Computed values

TiSi2O6 (C2/c), In on Ti's site by r2SCAN, against HSE06's band edges => acceptor transition level relative to the valence band maximum 1.80 eV, distance of the deepest charge transition level from the closer band edge 1.80 eV
Na₄AlHfSi₂O₈(PO₄) (Cc), V_Na by r2SCAN, against HSE06's band edges => acceptor transition level relative to the valence band maximum 1.57 eV, distance of the deepest charge transition level from the closer band edge 1.57 eV
Mg₂Cd₃Se₅ (I4̄m2), As_Se by r2SCAN+rVV10, against HSE06's band edges => acceptor transition level relative to the valence band maximum 1.03 eV, distance of the deepest charge transition level from the closer band edge 1.03 eV
CuZn2AlTe4 (I-42m), Hg on Al's site by r2SCAN, against HSE06's band edges => acceptor transition level relative to the valence band maximum 0.15 eV, distance of the deepest charge transition level from the closer band edge 0.15 eV
Bi₃AsTe₆ (R3m), Oᵢ by r2SCAN+rVV10, against HSE06's band edges => acceptor transition level relative to the valence band maximum 0.57 eV, distance of the deepest charge transition level from the closer band edge 0.07 eV
Ca₃SbBO₃ (P6₃/mmc), Nᵢ by r2SCAN, against HSE06's band edges => acceptor transition level relative to the valence band maximum 0.79 eV, distance of the deepest charge transition level from the closer band edge 0.79 eV
ZnAlPS (R3m), Si_P by r2SCAN, against HSE06's band edges => acceptor transition level relative to the valence band maximum 1.11 eV, distance of the deepest charge transition level from the closer band edge 1.11 eV
Be2SnGeAs4 (I-4), Mg on Ge's site by r2SCAN, against HSE06's band edges => acceptor transition level relative to the valence band maximum 0.07 eV, distance of the deepest charge transition level from the closer band edge 0.28 eV
SnGe₃Te₄ (R3m), Mgᵢ by a hydrogen-like model (on r2SCAN+rVV10's band mass) (remark: a hydrogen-like estimate) => acceptor transition level relative to the valence band maximum 0.00 eV, distance of the deepest charge transition level from the closer band edge 0.00 eV
Ba₃Te₂O₉ (P6₃/mmc), Nb_Te by r2SCAN, against HSE06's band edges => acceptor transition level relative to the valence band maximum 1.39 eV, distance of the deepest charge transition level from the closer band edge 1.39 eV, defect luminescence band maximum 1.73 eV, classical capture barrier 0.54 eV
Ge₃Si₁₃ (P1), Tl_Ge by r2SCAN, against HSE06's band edges => acceptor transition level relative to the valence band maximum 0.09 eV, distance of the deepest charge transition level from the closer band edge 0.09 eV
InAlN2 (Pmc21), interstitial P by r2SCAN, against HSE06's band edges => acceptor transition level relative to the valence band maximum 2.50 eV
TeSO4 (Cc), Y on Te's site by r2SCAN, against HSE06's band edges => acceptor transition level relative to the valence band maximum 1.06 eV, distance of the deepest charge transition level from the closer band edge 1.06 eV
WZ InP, Mg_In by a hydrogen-like model (on r2SCAN's band mass) (remark: a hydrogen-like estimate) => acceptor transition level relative to the valence band maximum 0.06 eV, distance of the deepest charge transition level from the closer band edge 0.06 eV
Cd7ZnTe8 (F-43m), Bi on Te's site by r2SCAN+rVV10, against HSE06's band edges => acceptor transition level relative to the valence band maximum 0.71 eV, distance of the deepest charge transition level from the closer band edge 0.71 eV
Y₃IrO₆ (R3̄), Oᵢ by r2SCAN, against HSE06's band edges => acceptor transition level relative to the valence band maximum 1.05 eV, distance of the deepest charge transition level from the closer band edge 1.37 eV